DFT results

DFT-LDA run on Pb5Ge7 (P3) finished: lowest optical phonon frequency at Γ (imaginary shown as negative) = 27.48 1/cm
PET-OMAD-S (machine-learned potential) run on ZrPt3Si3Ge (Pm) (remark: without LO-TO splitting) finished: highest-frequency Γ mode without LO–TO splitting = 364 1/cm